Computed values

Lu2HfS5 (Cmcm); r2SCAN; bulk modulus K: 64 GPa
rhombohedral Al₂₈SnC₂₀ (R-3, no. 148); r2SCAN; ΔHf: -0.14 eV per atom
Cr3Nb9S16 (C2/m); r2SCAN; ΔHf: -1.19 eV per atom
orthorhombic Pt₂Al (Pnma, no. 62); r2SCAN; net spin moment: 0.00 μB/atom
(110)-oriented monoclinic LiCu₅As₂S₈ surface (Pm, no. 6); r2SCAN; surface energy per unit area: 0.26 J/m²
InPO4 (I41/amd), (310) surface; r2SCAN; surface energy per unit area: 0.80 J/m²
Sr2HfTiO6 (P21/c), (010) surface; r2SCAN; surface energy per unit area: 1.31 J/m²
tetragonal ordered KTa₀.₅Nb₀.₅O₃ (P4mm, no. 99); HSE06; ΔHf: -2.66 eV per atom
(110)-oriented monoclinic ReBr₃ surface (P2₁/m, no. 11), slab: large; the study of adsorption in HSE06 (starting from r2SCAN+rVV10's structures); CO adsorption energy (HSE06): -0.31 eV
Sr16Sn7PoO32 (P2/m), (100) surface; r2SCAN; surface energy per unit area: 0.91 J/m²
monoclinic ordered CuGaTe₁.₅S₀.₅ (C2, no. 5); r2SCAN; electronic dielectric permittivity εel (r2SCAN meta-GGA): 10.68
orthorhombic CaZr₂O₅ (Cmcm, no. 63); HSE06; calculated VBM–CBM gap: 5.98 eV
(011)-oriented orthorhombic Sc₂Hf₂ZrSi₃ surface (Cmcm, no. 63); r2SCAN; work function φ: 3.66 eV
(0001)-oriented rhombohedral Ti₅Nb₄Pt₆B₁₈ surface (R-3m, no. 166); r2SCAN; work function φ: 5.51 eV
Sc9Zr10N20 (R-3m); r2SCAN; mean atomic volume: 11.9 A^3/atom
Ho2Co2Al (Immm), (001) surface; RPBE; RPBE ΔE_ads(*N): -1.47 eV